Calculated properties

According to HSE, the (010) face of Ga3Co4Hf2 (C2/m) (8.6 Å thick) has a density of states within about 0.2 eV of the Fermi level of 0.192 states/eV per atom, a spin polarisation near the Fermi level of 84.62 % and a largest spin moment on one atom of 1.752 μB.